Compound & Case & Functional & Remark & Quadrupole coupling C_Q of ¹⁷O [MHz] & Field-gradient asymmetry η \\
\hline
am-InGaZnO$_{4}$ & O atom (bonded to 2 Ga and 1 Zn; 3.74 Å from the defect) at an O vacancy holding one H (charge +1; as H on metal; the missing O was bonded to 2 Ga and 1 Zn; nearest metals Ga at 1.8 Å, Zn at 1.8 Å, Ga at 2.9 Å, Zn at 3.8 Å and Ga at 3.9 Å) & r2SCAN & such values missed their lab check; a learned potential made the glass & 4.48 & 0.81 \\